Simulation summary

compound	space group	theory	electrons per atom (filled shells, Sn 5p)	band centre from the valence band top (filled shells, Sn 5p) [eV]	electrons per atom (filled shells, F 2p)	band centre from the valence band top (filled shells, F 2p) [eV]
CsScSn$_{2}$F$_{8}$	P-1, triclinic	r2SCAN meta-GGA	0.9	-3.48	5.6	-3.98